* Ca3Cu2O4Cl2 (I4/mmm), ion: Cl, by: vacancy: the learned potential PET-OMat (on structures that it relaxed and DFT didn't) MLIP energy barrier for chlorine migration via the vacancy mechanism 0.47 eV